DFT results

formula  system  theory  remark  result
aqueous cleavage of the Si-O bond of Si(C2H5)(OH)2-OSiH3 (a cluster model of a low-k film or a silane's monolayer) by water (helped by H3PO4)  3 additional explicit H₂O, etchant at 1 mol L⁻¹, associative reaction path  LC-ωPBE-D3(BJ)/SMD//B3LYP-D4  this method missed its lab check  Δ‡G at 25 °C (greatest increase from the reactants or any preceding local minimum) 96.7 kJ/mol; log10 of the per-bond transition state theory rate in s⁻¹ at 25 °C in 1 M etchant -4.2
Si-N bond breaking by H3PO4 (aqueous, SiO_xN_y cluster model Si(OSiH3)(NH2)2-NHSiH3)  3 additional explicit H₂O, etchant at 1 mol L⁻¹, associative reaction path  PBE0-D3(BJ)/SMD//B3LYP-D4  this method missed its lab check; probably overstates the barrier, as another protonated group would leave first; ωB97M-V's Si-N barriers are far below those from measured etch rates  Δ‡G at 25 °C (greatest increase from the reactants or any preceding local minimum) 36.6 kJ/mol; log10 of the per-bond transition state theory rate in s⁻¹ at 25 °C in 1 M etchant 6.4
Ge-Si bond breaking by OH⁻(aq) in SiGe modeled as a GeH(SiH3)2-SiH3 cluster  reactants plus 3 explicit H2O, etchant conc. 1 M, direct non-adduct route  ωB97M-V/SMD//B3LYP-D4  this method missed its lab check; ωB97M-V's barriers for Ge and SiGe are far above those from measured etch rates  Δ‡G at 25 °C (greatest increase from the reactants or any preceding local minimum) 127.3 kJ/mol; log10 of the per-bond transition state theory rate in s⁻¹ at 25 °C in 1 M etchant -9.5; log10 k_Eyring (second order, per bond, k in L mol⁻¹ s⁻¹, dilute limit, 25 °C) -9.5
oxidation of the Si-Si bond in the silicon cluster model SiH2(OH)-SiH2F by H2O2 in aqueous solution  pathway other than the lowest located, oxidation via two or more elementary steps, 3 additional waters treated explicitly, 1 molar etchant  r2SCAN-D4/SMD//B3LYP-D4  this method missed its lab check  Δ‡G at 25 °C (greatest increase from the reactants or any preceding local minimum) 48.1 kJ/mol
Zr-O bond breaking by HF2⁻(aq) in ZrO2 modeled as a Zr(OH)2F-OZr(OH)3 cluster  3 additional explicit water molecules, 1 M etchant, pathway in which the metal first binds the incoming group  ωB97M-V/C-PCM//B3LYP-D4  this method missed its lab check; the metal has fewer neighbors than in many solids, so may react far more easily than its film; the metal may hold too few waters; ωB97M-V's barriers on metals are below measured ones; forms with a further bridge, which can be much lower, were left out  Δ‡G at 25 °C (greatest increase from the reactants or any preceding local minimum) 70.4 kJ/mol; log10 of the per-bond transition state theory rate in s⁻¹ at 25 °C in 1 M etchant 0.5
the aqueous cleavage of the Si-N bond of Si(OSiH3)3-NHSiH3 (a cluster model of silicon oxynitride) by acid hydrolysis with H3O⁺  3 further explicit waters, etchant at 1 mol/L, an alternative to the lowest path found, associative path  PBE0-D3(BJ)/SMD//B3LYP-D4  this method missed its lab check; ωB97M-V's Si-N barriers are far below those from measured etch rates  Δ‡G at 25 °C (greatest increase from the reactants or any preceding local minimum) 59.5 kJ/mol
the aqueous cleavage of the Si-O bond of SiF3-OSi(OSiH3)3 (a cluster model of SiO2) by acid hydrolysis with H3O⁺  3 further explicit waters, etchant at 1 mol/L, associative path  PBE0-D3(BJ)/SMD//B3LYP-D4  this method missed its lab check; probably too high, as the hydronium must stay beside the bond  Δ‡G at 25 °C (greatest increase from the reactants or any preceding local minimum) 67.9 kJ/mol; log10 of the per-bond transition state theory rate in s⁻¹ at 25 °C in 1 M etchant 0.9
aqueous cleavage of the Si-N bond of Si(OH)3-NHSiH3 (a cluster model of silicon nitride) by acetic acid  3 additional explicit H₂O, etchant at 1 mol L⁻¹, associative reaction path  ωB97M-V/SMD//B3LYP-D4  this method missed its lab check; ωB97M-V's Si-N barriers are far below those from measured etch rates  Δ‡G at 25 °C (greatest increase from the reactants or any preceding local minimum) 52.6 kJ/mol; log10 of the per-bond transition state theory rate in s⁻¹ at 25 °C in 1 M etchant 3.6; log10 k_Eyring (second order, per bond, k in L mol⁻¹ s⁻¹, dilute limit, 25 °C) 3.6
SiH2(OH)-SnH3 + CH3C(O)OOH reaction in water (Si-Sn bond oxidation, cluster model of SiGeSn)  3 extra explicit H2O, [etchant] = 1 M, multistep oxidation pathway  ωB97M-V/C-PCM//B3LYP-D4  this method missed its lab check  Δ‡G at 25 °C (greatest increase from the reactants or any preceding local minimum) 85.1 kJ/mol; log10 of the per-bond transition state theory rate in s⁻¹ at 25 °C in 1 M etchant -2.1
cleavage of the Ge–Si bond by HCl in water for the GeH2(SiH3)-SiH3 cluster model of SiGe  with 3 extra waters treated explicitly, 1 mol L⁻¹ preassembled etchant, direct pathway involving no adduct  LC-ωPBE-D3(BJ)/SMD//B3LYP-D4  this method missed its lab check; ωB97M-V's barriers for Ge and SiGe are far above those from measured etch rates  Δ‡G at 25 °C (greatest increase from the reactants or any preceding local minimum) 159.1 kJ/mol; log10 of the pseudo-first-order Eyring rate constant per bond in s⁻¹ at 25 °C and 1 mol/L preassociated etchant -15.1
aqueous cleavage of the Si-Si bond of SiH3-SiH3 (a cluster model of silicon) by HF with H3O⁺  with 3 extra waters treated explicitly, 1 mol L⁻¹ preassembled etchant, direct pathway involving no adduct  DLPNO-CCSD(T)/CBS//B3LYP-D4 plus ωB97M-V/SMD solvation  this method missed its lab check  Δ‡G at 25 °C (greatest increase from the reactants or any preceding local minimum) 145.3 kJ/mol; log10 of the pseudo-first-order Eyring rate constant per bond in s⁻¹ at 25 °C and 1 mol/L preassociated etchant -12.7
aqueous-phase B–O bond scission by H2O, assisted by H2SO4, in the B(OH)2–OSi(OH)3 cluster model of borosilicate glass  3 additional explicit water molecules, 1 M preassociated etchant, alternative associative pathway, not the lowest path found  LC-ωPBE-D3(BJ)/SMD//B3LYP-D4  this method missed its lab check  Δ‡G at 25 °C (greatest increase from the reactants or any preceding local minimum) 58.0 kJ/mol